First-principles data

Formula, Case, Theory, Result
solid W(iPr-amd)(C5Me5)(CO)2, "molecular crystal, space group P212121, 4 formula units per primitive cell", rev-vdW-DF2, average tungsten–carbon bond length 2.252 Å; average tungsten–nitrogen bond length 2.182 Å; nearest O–H distance between neighboring molecules 2.46 Å; nearest C–H distance between neighboring molecules 2.74 Å; shortest intermolecular H···H distance 2.25 Å
solid W(C5H5)(CO)3H, "molecular crystal, space group P21/c, 4 formula units per primitive cell", rev-vdW-DF2, average tungsten–carbon bond length 2.215 Å; nearest O–H distance between neighboring molecules 2.43 Å; nearest O–C distance between neighboring molecules 3.02 Å; shortest intermolecular H···H distance 2.31 Å; nearest W–O distance between neighboring molecules 3.94 Å
bulk solid W(C2HF6P)(CO)5 (C2HF6P structure in SMILES: FC(F)(F)PC(F)(F)F), "molecular crystal, space group P-1, 2 formula units per primitive cell", rev-vdW-DF2, average tungsten–carbon bond length 2.043 Å; average tungsten–phosphorus bond length 2.455 Å; nearest O–H distance between neighboring molecules 2.27 Å; nearest O–C distance between neighboring molecules 3.18 Å; shortest intermolecular F···F distance 2.90 Å; nearest W–O distance between neighboring molecules 4.05 Å